Simulation summary

crystal; space group; method; result
intermetallic Sm2PdGa12; P4/nbm, No. 125; DFT (r2SCAN); "electrons per atom (filled shells, Sm 5d) 2.2; band centre from the Fermi level (filled shells, Sm 5d) -2.73 eV; electrons per atom (filled shells, Pd 4d) 9.2; band centre from the Fermi level (filled shells, Pd 4d) -4.37 eV; electrons per atom (filled shells, Ga 4s) 1.0; band centre from the Fermi level (filled shells, Ga 4s) -6.73 eV"
intermetallic Ca2RhIr3; R-3m, No. 166; DFT (r2SCAN); "electrons per atom (filled shells, Rh 4d) 8.5; band centre from the Fermi level (filled shells, Rh 4d) -2.25 eV; electrons per atom (filled shells, Ir 5d) 8.1; band centre from the Fermi level (filled shells, Ir 5d) -2.73 eV"
cesium manganese neptunium sulfide (Cs2MnNp2S6); C2/m, No. 12; r2SCAN+rVV10; "electrons per atom (filled shells, Cs 5p) 6.0; band centre from the valence band top (filled shells, Cs 5p) -8.52 eV; electrons per atom (filled shells, Mn 3d) 5.3; band centre from the valence band top (filled shells, Mn 3d) -2.56 eV; electrons per atom (filled shells, Np 6d) 2.3; electrons per atom (filled shells, Np 5f) 3.9"
lanthanum iridium bromide (La4Ir2Br); R-3m, No. 166; r2SCAN+rVV10; "electrons per atom (filled shells, La 5d) 2.0; band centre from the Fermi level (filled shells, La 5d) -2.43 eV; electrons per atom (filled shells, La 4f) 0.2; band centre from the Fermi level (filled shells, La 4f) -2.59 eV; electrons per atom (filled shells, Ir 5d) 8.0; band centre from the Fermi level (filled shells, Ir 5d) -2.95 eV"
PtTe2; Pnma; r2SCAN+rVV10; "electrons per atom (filled shells, Pt 5d) 8.8; band centre from the Fermi level (filled shells, Pt 5d) -4.21 eV; electrons per atom (filled shells, Te 5s) 1.9; band centre from the Fermi level (filled shells, Te 5s) -12.02 eV; electrons per atom (filled shells, Te 5p) 4.1; band centre from the Fermi level (filled shells, Te 5p) -3.93 eV"
thallium calcium manganese bromide (TlCaMnBr5); C2/c, No. 15; r2SCAN+U+rVV10; "electrons per atom (filled shells, Tl 6s) 2.0; band centre from the valence band top (filled shells, Tl 6s) -3.15 eV; electrons per atom (filled shells, Tl 6p) 0.8; electrons per atom (filled shells, Mn 3d) 5.2; band centre from the valence band top (filled shells, Mn 3d) -2.87 eV; electrons per atom (filled shells, Br 4p) 5.6"
thallium zinc palladium fluoride (Tl3Zn2PdF9); P-3m1, No. 164; DFT (r2SCAN); "electrons per atom (filled shells, Tl 6s) 1.9; band centre from the valence band top (filled shells, Tl 6s) -2.31 eV; electrons per atom (filled shells, Tl 6p) 0.5; band centre from the valence band top (filled shells, Tl 6p) -3.81 eV; electrons per atom (filled shells, Zn 3d) 9.9; band centre from the valence band top (filled shells, Zn 3d) -4.24 eV"
intermetallic Ti6PdSn2; P-62m, No. 189; DFT (r2SCAN); "electrons per atom (filled shells, Sn 5p) 3.2; band centre from the Fermi level (filled shells, Sn 5p) -3.08 eV"